Calculated properties

alpha-Al2O3 (R-3c), interstitial Al, charge +2, spin 1/2, about C3 symmetry, nucleus: Al with 3 O at 1.77 Å and 1 Al at 2.25 Å, with the most spin; r²SCAN on HSE06 geometries (remark: this charge is never the stable one; the isotropic part lacks core polarization); a$_{iso}$(²⁷Al): 1301 MHz; axial hyperfine coupling constant b of ²⁷Al with A∥ = a + 2b: 48.2 MHz
the gas-phase dissociative electron attachment e⁻ + Ir(OMe) → Ir⁻ + OCH3; B2GP-PLYP-D3(BJ)//ωB97X-D3(BJ) (remark: not checked against measurements); reaction threshold energy from thermochemistry at 0 K: 1.36 eV
the gas-phase dissociative ionization e⁻ + Mo(CO)(CNMe) → Mo(CNMe) + CO⁺ + 2 e⁻, CNMe: methyl isocyanide; PBE0-D3(BJ)//ωB97X-D3(BJ) (remark: not checked against measurements; a ground state's spin is unsure); reaction threshold energy from thermochemistry at 0 K: 15.61 eV
bare Ru(0001) versus 4H-SiC(0001), with one OH on each top Si atom, initial uptake of tricarbonyl(trimethylenemethane)ruthenium after the inhibitor (dimethylamino)trimethylsilane (100 Pa; a full layer wherever it stays), partial pressure of the precursor: 10 Pa; transition-state theory on r²SCAN+rVV10 (no better than guessing on published processes) (remark: this method missed its lab check on sticking probabilities; first steps on ideal surfaces, not a film's selectivity; this approach missed its lab check on selectivity; uptake on Ru(0001) is rough; uptake on hydroxylated SiC may be too high); orders of magnitude in uptake-rate ratio, Ru(0001) over hydroxylated SiC, at 150 °C: 6.5; orders of magnitude in uptake-rate ratio, Ru(0001) over hydroxylated SiC, at 250 °C: 4.9; orders of magnitude in uptake-rate ratio, Ru(0001) over hydroxylated SiC, at 350 °C: 3.8
Al (Fm-3m), interstitial B, under 1 bar each of B2H6 and H2, if no compound forms; PBEsol on rescaled r²SCAN geometries (remark: the same calculation in r2SCAN missed its lab check on heats of solution); log10 of the equilibrium concentration of dissolved B in atoms per host atom at 100 °C: -13.3; log10 of the equilibrium concentration of dissolved B in atoms per host atom at 400 °C: -5.1
cyclo[C(CHC)CH(O)CHCHCHCH](ads) + O(ads) → cyclo[C(CHC)CH(O)CHCCHCH](ads) + OH(ads) on Ru(10$\bar{1}$1); optB88-vdW//rev-vdW-DF2 (remark: not checked against measurements); reaction energy with each species adsorbed separately: 0.58 eV
baddeleyite-type hafnium dioxide, N–F defect pair (N$_\text{O}$–F$_\text{O}$), charge +1, spin 1/2, on the O site with 3 Hf at a mean 2.08 Å and the O site with 3 Hf at a mean 2.08 Å, about C1 symmetry, nucleus: Hf with 5 O at 2.06 to 2.19 Å, 1 N at 2.10 Å and 1 F at 2.17 Å, 2.1 Å from the atom with the most spin; DD-PBE0 on HSE06 geometries (remark: this charge is never the stable one; the isotropic part lacks core polarization); ¹⁷⁷Hf isotropic hyperfine parameter a$_{iso}$: -23.3 MHz; b(¹⁷⁷Hf) in A∥ = a + 2b: 2.71 MHz
the aqueous cleavage of the Si-C bond of SiF3-CH(SiH3)2 (a cluster model of SiC or SiCO) by water, 3 further explicit waters, in pure water, an alternative to the lowest path found, associative path; ωB97M-V/SMD//B3LYP-D4 (remark: this method missed its lab check); Gibbs free energy barrier at 25 °C (largest rise from the reactants or any preceding minimum): 152.6 kJ mol⁻¹